## DyPtGa (#62)
r2SCAN results
small-sphere absorption in water over the 400–700 nm range: 21 μm²/μm³
small-sphere absorption in water over the 700–1350 nm range: 6.3 μm²/μm³